{"compound": "rhombohedral NdS2Tl", "space_group": "R-3m", "system": "Tl self-interstitial (Tl_{i})", "method": "r2SCAN+rVV10 with HSE06 band edges", "remark": "further charges may be stable", "no-phonon line energy for hole trapping by the defect in charge state 0 [eV]": 1.41, "structural relaxation energy after a defect of charge 0 captures a hole [eV]": 0.46, "mean phonon energy E_ph for capture of a hole by the 0 charge state [meV]": 14, "classical barrier ΔE_b for non-radiative hole capture in the 0 charge state [eV]": 0.49, "emission maximum assuming radiative hole capture by a center of charge 0 [eV]": 0.95, "emission bandwidth at room temperature for hole capture by a center of charge 0 [eV]": 0.37}
{"compound": "tetragonal sodium tetrahydridoborate", "space_group": "P42/nmc", "system": "substitutional Mg on the Na site (Mg_{Na})", "method": "r2SCAN with HSE06 band edges", "remark": "further charges may be stable", "no-phonon line energy for hole trapping by the defect in charge state -1 [eV]": 6.12, "structural relaxation energy after a defect of charge -1 captures a hole [eV]": 1.52, "mean phonon energy E_ph for capture of a hole by the -1 charge state [meV]": 50, "lower limit of the Huang-Rhys parameter for hole capture at q = -1": 30.6, "classical barrier ΔE_b for non-radiative hole capture in the -1 charge state [eV]": 3.48, "emission maximum assuming radiative hole capture by a center of charge -1 [eV]": 4.60}